a-Ta$_{2}$O$_{5}$ slab with 4.7 surface OH per nm², reaction Hf(NO3)4 → Hf(NO3)3* + NO3* (with one of the surface's OH pulled off it and onto the Hf), A = 1.27 nm² per cell by ωB97M-V//r²SCAN+rVV10 (remark: r2SCAN+rVV10 missed its lab check on barriers; one patch of a glass that a learned potential made; the slab has a lower form) → ΔE‡ (from the adsorbed state) 1.51 eV, energy of the transition state with respect to the separated reactants -1.09 eV
mixed-dimer (2×4) reconstruction of clean InP(001), reaction SiH4(g) → SiH3* + H* (dissociative adsorption; SiH3 goes to the P atom and H to the In atom) at the two atoms of one dimer (bare In and bare P), A = 2.77 nm² per surface cell by rev-vdW-DF2//r²SCAN+rVV10 (remark: r2SCAN+rVV10 missed its lab check on barriers) → transition-state energy relative to the adsorbed state 0.80 eV, E$_{TS}$ − E(separated reactants) 0.65 eV, energy barrier of the reverse step 1.21 eV, effective energy barrier (largest climb from any state to any later state on the path) 0.80 eV
W (110), bare, reaction Hf(MeCp)2Me2 → HfC13H15* + H* + H* + CH3* (in which further bonds part too; Hf(MeCp)2Me2 = dimethylbis(methylcyclopentadienyl)hafnium), A = 1.13 nm² per cell by rev-vdW-DF2//r²SCAN+rVV10 (remark: r2SCAN+rVV10 missed its lab check on barriers; a higher saddle may lie on the way; crowded by its periodic images; other bonds change too; the adsorbed molecule has a nearly broken bond) → ΔE‡ (from the adsorbed state) 0.19 eV
amorphous Si$_{3}$N$_{4}$ with 4.3×10¹⁴ cm⁻² NH$_{2}$ and 4.3×10¹⁴ cm⁻² NH, reaction N-H* + MoO2(acac)2 → N-MoO(OH)(acac)2* (MoO2(acac)2 = bis(acetylacetonato)dioxomolybdenum), A = 2.33 nm² per cell by r²SCAN+rVV10 (remark: this method missed its lab check on barriers; its edge-sharing tetrahedra may be unusually reactive; one patch of a glass that a learned potential made; the slab has a lower form) → ΔE‡ (from the adsorbed state) 0.88 eV, energy of the transition state with respect to the separated reactants -0.32 eV